Simulation summary

DFT (LDA) predicts that the (11-20) surface of Y2Ni2Te (P-6m2) (4.0 Å film) has a calculated bandgap energy of 0.00 eV. optB88-vdW predicts that cubic TiPdZn₂(110) (F4̄3m) (film 10.8 angstroms in thickness) has a calculated bandgap energy of 0.00 eV. DFT-r2SCAN predicts that the (100) surface of CaAl4 (I4/mmm) (8.6 Å film) has a calculated bandgap energy of 0.00 eV. LC-ωPBE predicts that β-Zn₂V₂O₇ (C2/m) has a calculated bandgap energy of 8.60 eV. HSE12s gives a (101̄0) surface slab of LaRhGa (~12 Å thick, indexed on the ordered crystal's axes) a calculated bandgap energy of 0.00 eV. r2SCAN0+SOC gives Pb2GeBr6 (C2/m) a calculated bandgap energy of 3.57 eV. DFT-HSE06 gives SrLa3Ag2Zn2 (Cm) a calculated bandgap energy of 0.00 eV. DFT-HSE06 predicts that a (001) surface slab of La₃RhSe₂ (thickness ≈ 9 Å, indices referred to the ordered cell, Te substituted for the outermost Se) has a calculated bandgap energy of 0.00 eV.